Simulation summary

Within DFT (r2SCAN), Y₄Cu₂AuZn [R-3m, no. 166] is found to have a modulus of elasticity in shear of 35.7 GPa, a Young's modulus of 92.8 GPa, a transverse contraction ratio of 0.30, a theoretical density of 7.08 g/cm^3, a bulk modulus of 76.8 GPa and a universal anisotropy of 0.04.

LaAgZnAl₂ [I-4m2, no. 119] was studied in DFT (r2SCAN), where its modulus of elasticity in shear equals 41.7 GPa, its Young's modulus equals 106 GPa, its transverse contraction ratio equals 0.27, its theoretical density equals 5.83 g/cm^3, its bulk modulus equals 78.6 GPa and its universal anisotropy equals 0.20.